formula; symmetry; case; theory; ionization potential [eV]
In2Po5; -; 2D slab; BEEF-vdW; 4.79
Li6S2Se; No. 139; (101) face, film thickness 4.0 Å; vdW-DF; 4.98
YInSe3; P21/m; (010) surface, 8.3 Å film; BEEF-vdW; 6.01
ZrPbO4; I41md; (110) surface, 9.8 Å film; LDA; 7.92
AuCs5Br4; No. 139; (001) face, film thickness 18.0 Å; PBEsol; 4.76
Zn2MgSe2Te; No. 8; (010) face, film thickness 4.2 Å; MS0; 6.01
MgZnSe2; I-42d; (110) surface, 4.1 Å film; HSE06; 6.79
PdRbCsSe2; No. 44; (100) face, film thickness 3.8 Å; PBEsol; 3.42